compound, symmetry, case, functional, remark, result
Cu, "Fm-3m, cubic", "complex of an interstitial B atom and a substitutional S_Cu defect, pair at 3.45 Å in a cell of 108 lattice sites, no bridging host atoms, 6 Cu in the first shell of B", RPBE on rescaled r2SCAN geometries, not checked against measurements; the lone B has another site of nearly the same energy, E_b (positive if bound) 0.059 eV
Al, Fm-3m, "F-H pair (F off-centre on a vacant Al site and interstitial H), 108-site supercell", PBEsol on rescaled r2SCAN geometries, "not checked against measurements; takes r2SCAN's k-mesh correction, which is too large for this functional; may include binding to the vacancy beside F; the interaction reaches far, so further shells and periodic images may matter", E_b of the most stable configuration found (E_b > 0 for attraction) 0.371 eV